CsCaI3 (R-3c), neutral I interstitial, 30-atom cell, from the pure elements | r2SCAN meta-GGA (remark: doubtful: the cell, or its vacuum, may be too small for this result) | energy of formation 0.95 eV
orthorhombic Ti₂WHfO₈ (Cmmm), neutral missing O atom (VO) (next to 2 Ti and 1 W), 24-site supercell, all Δμ = 0 relative to the elemental phases | r2SCAN meta-GGA | energy of formation 5.68 eV
tetragonal CoTiSi (P4/nmm), neutral Si-on-Co antisite (SiCo), 24-site supercell, all Δμ = 0 relative to the elemental phases | HSE06 hybrid DFT (remark: doubtful: it includes the strain energy of another functional's geometry) | energy of formation 0.21 eV
trigonal IrScBaO₆ (P312), neutral interstitial Sc (Scᵢ), 27-site supercell, all Δμ = 0 relative to the elemental phases | DFT-LDA (remark: doubtful: it includes the strain energy of another functional's geometry) | energy of formation -8.35 eV
tetragonal RuMnYC₂ (I-4m2), neutral missing Ru atom (VRu), 25-site supercell, all Δμ = 0 relative to the elemental phases | r2SCAN meta-GGA (remark: doubtful: it relaxed to a cell whose proportions differ from the given one's by over 8%) | energy of formation 1.24 eV
monoclinic Al₇Cu₅Zr (C2), neutral Zr-on-Al antisite (ZrAl) (next to 9 Al, 4 Cu and 1 Zr), 26-site supercell, all Δμ = 0 relative to the elemental phases | HSE06 hybrid DFT (remark: doubtful: it includes the strain energy of another functional's geometry) | energy of formation 0.82 eV
orthorhombic ScYGe₂ (Pmc2₁), neutral missing Ge atom (VGe) (next to 2 Ge, 3 Sc and 4 Y), 32-site supercell, all Δμ = 0 relative to the elemental phases | DFT (PBEsol) | energy of formation 2.45 eV
tetragonal NiPd₂VGe₂ (P-4m2), neutral missing vanadium atom (Va_V), 24-site supercell, all Δμ = 0 relative to the elemental phases | HSE06 hybrid DFT (remark: doubtful: it includes the strain energy of another functional's geometry) | energy of formation 0.47 eV
tetragonal BeH₂ (I-42d), neutral interstitial F atom (Fᵢ), 48-site supercell, all Δμ = 0 relative to the elemental phases | r2SCAN meta-GGA | energy of formation -2.10 eV
Sc4AsSbBi2 (P2/m), neutral Bi vacancy (site 2 of 2), 32-atom cell, from the pure elements | SevenNet-l3i5 (machine-learned potential) | energy of formation 2.06 eV
spinel In₂CdSe₄ (Fd-3m), neutral missing Cd atom (VCd), 28-site supercell, all Δμ = 0 relative to the elemental phases | TM (remark: doubtful: it includes the strain energy of another functional's geometry) | energy of formation 2.90 eV
tetragonal Y₈Ca (I4/mmm), neutral missing Y atom (VY) (next to 2 Ca and 10 Y), 27-atom supercell, Y-rich conditions | DFT (PBEsol) | energy of formation 1.56 eV